First-principles data

Formula	System	Theory	Remark	Result
β-Si3N4 (0001) with 6.0 NH2 and 6.0 NH per square nanometre, in which 6.0 NH2 per square nanometre have been exchanged for Cl	one impact of a neutral 25 eV Ar atom, incident along the normal, aimed at a point 0.1 Å from the highest Si atom, on a line that passes 1.00 Å from Cl 1.7 Å above the top and 0.10 Å from Si 0.1 Å below the top, slab at 0 K, at the moment of the greatest force on the projectile	r2SCAN molecular dynamics	one trajectory, not a mean	force on the projectile 25.6 eV/Å; distance from the projectile to the nearest Cl atom 1.79 Å; depth of the projectile (below the host's highest atom, negative above it) -2.90 Å; kinetic energy of the projectile 12.19 eV
rutile titanium dioxide	substitutional Ru on the Ti site, charge +1, spin 3/2, about D2h symmetry, nucleus: Ti with 6 O at 1.90 to 2.00 Å, 3.01 Å from the atom with the most spin, mean of 2 alike	HSE	hardly checked against measurements for such a metal	principal ⁴⁷Ti hyperfine value (smallest in size) -2.87 MHz; principal ⁴⁷Ti hyperfine value (middle in size) -3.23 MHz; principal ⁴⁷Ti hyperfine value (largest in size) -4.39 MHz; core-polarization part of the isotropic ⁴⁷Ti hyperfine coupling -0.07 MHz